Computed values

We ran rev-vdW-DF2 on COH_ads on rhodium (111) and found that its nearest surface Rh distance from adsorbate C is 1.98 angstrom, its r(C–O) within the adsorbate is 1.33 angstrom and its r(O–H) within the adsorbate is 0.98 angstrom.